First-principles data

| crystal | system | theory | remark | result |
|---|---|---|---|---|
| Ge-O bond breaking by acid hydrolysis (H3O⁺, aqueous) in the Ge(OGeH3)(OH)2-OGeH3 cluster model of GeO2 | 3 additional explicit water molecules, 1 M etchant, associative mechanism | PBE0-D3(BJ)/SMD//B3LYP-D4 | this method missed its lab check; probably too high, as the hydronium must stay beside the bond | Δ‡G at 25 °C (greatest increase from the reactants or any preceding local minimum) 46.1 kJ mol⁻¹; decadic logarithm of the Eyring–Polanyi rate per bond in s⁻¹ at 25 °C with etchant at 1 mol dm⁻³ 4.7 |
| zincblende Si0.5Ge0.5 | substitutional Y on the Si site (YSi), an ordered alloy, charge 0, spin 1/2, about Cs symmetry, nucleus: Si with 4 Ge at 2.37 to 2.42 Å, 2.37 Å from the atom with the most spin, mean of 2 alike | HSE | sensitive to the k-mesh; the isotropic part lacks core polarization | smallest-magnitude principal value of the ²⁹Si hyperfine tensor -13.7 MHz; intermediate-magnitude principal value of the ²⁹Si hyperfine tensor -15.4 MHz; silicon-29 hyperfine interaction along the principal axis of strongest coupling -21.9 MHz |
| SiHCl3* → SiCl3* + H* over Si-terminated tetragonal MoSi2(112) in the presence of 8.1 CO per nm² | surface cell area 1.24 nm² | harmonic transition-state theory on RPBE//rev-vdW-DF2 | the layer has a lower arrangement that the search missed; the surface itself rearranges; counts from the reactant's rearranged layer; the top may be too high, as its layer is in a higher form than the reactant's; may include a further rebuilding of the surface; any barrier to entering the layer is left out; only an estimate, as no saddle converged; may be too fast, as any rise to the separated fragments isn't counted | log10 of the unblocked reaction probability per gas-surface encounter at 300 °C (no blocking by the layer) -12.6 |
| oxygen vacancy (V_O) in amorphous indium gallium zinc oxide with In:Ga:Zn = 1:2:1 | mean value over the sites | r²SCAN | a learned potential made the glass; not checked against measurements; the RPA puts such levels lower in energy | (+2/0) defect level below the bottom of the conduction band -0.09 eV; depth of the ε(+2/0) transition level below the CBM, after any downhill hop at each charge -0.38 eV |